DFT results

Ga7BP8 (space group Pm) by r²SCAN => hole mass (harmonic mean over directions) 0.297 m_e